Calculated properties

| formula | space group | system | theory | remark | quadrupole coupling eQVzz/h of ³⁵Cl [MHz] | net spin on the atom (in its Voronoi cell) [electrons] |
|---|---|---|---|---|---|---|
| monoclinic ZrO2 | P21/c | Cl on O's site next to Ge on Zr's site, charge 0, spin 1/2, on the O site with 3 Zr at a mean 2.09 Å, about C1 symmetry, nucleus: Cl with 1 Ge at 2.43 Å, 2 Zr at 2.44 to 2.53 Å and 2 O at 2.71 to 2.72 Å, part of the defect, 2.43 Å from the atom with the most spin | PBEsol on HSE06 geometries | this charge is never the stable one | -13.1 | 0.093 |
| alpha-aluminum(III) oxide | #167 | chlorine-oxygen pair (Cl_O–Oᵢ), charge 0, spin 1/2, about C1 symmetry, nucleus: Cl with 4 Al at 2.16 to 2.31 Å, part of the defect, 3.12 Å from the atom with the most spin | r²SCAN on HSE06 geometries | this charge is never the stable one | 12.9 | -0.003 |